Computed values

Q: What does HSE06 hybrid DFT give for the (010) facet of ScAlTa2O8 (scandium aluminum tantalum oxide) (#65) (thickness t = 10.1 Å)?
A: The EA is 4.3 eV.

Task: estimate the r2SCAN meta-GGA result for LaMn2B2 (lanthanum manganese boride) (#69).
Answer: magnetization M 0.8 μB/atom